Task: estimate the r2SCAN result for amorphous ZrO2 covered by crystalline Ta3HfN4, with 2 interfacial O atoms per nm² (remark: a learned potential made the glass).
Answer: work function of the separated electrode 5.757 eV and unrelaxed W_ad 2.533 J m-2

Q: What does r2SCAN give for amorphous ZrO2 covered by crystalline Mo3TaN4, with 7 interfacial O atoms per nm² (remark: a learned potential made the glass)?
A: The work function of the separated electrode is 6.433 eV.

Q: What does r2SCAN give for amorphous ZrO2 covered by Sc3Pd (remark: a learned potential made the glass)?
A: The work function of the separated electrode is 3.168 eV and the unrelaxed W_ad is 4.470 J m-2.

Task: estimate the r2SCAN result for amorphous Al2O3 covered by La3Pt (remark: a learned potential made the glass).
Answer: work function of the separated electrode 2.662 eV